DFT results

Calculations on Si on Hf's site next to Si on Hf's site in monoclinic HfO2 [P21/c] (charge -1, spin 1/2, about C1 symmetry) with r2SCAN on HSE06 geometries (remark: this charge is never the stable one) yield a total spin-up minus spin-down population of the Hf atoms of 0.04 electrons, a total spin-up minus spin-down population of the O atoms of 0.35 electrons and a total spin-up minus spin-down population of the Si atoms of 0.61 electrons.
Calculations on Sc on Hf's site next to Ta on Hf's site in HfZrO4 [Pc] (polar orthorhombic phase, Hf and Zr in alternate (001) planes, charge -1, spin 1/2, about C1 symmetry) with DD-PBE0 on HSE06 geometries yield a total spin-up minus spin-down population of the Hf atoms of 0.01 electrons, a total spin-up minus spin-down population of the O atoms of 0.23 electrons, a total spin-up minus spin-down population of the Sc atoms of 0.00 electrons, a total spin-up minus spin-down population of the Ta atoms of 0.68 electrons and a total spin-up minus spin-down population of the Zr atoms of 0.08 electrons.